First-principles data

We ran PBE on Ga substituting for Ge in GePdPtSi in P21/m (sublattice concentration 1/8) and found that its lattice constant a is 5.744 Å, its lattice constant b is 3.589 Å, its lattice constant c is 6.196 Å, its mean distance from the doped site to its 8 nearest neighbours is 2.707 Å and its change in volume per atom is -0.333 %.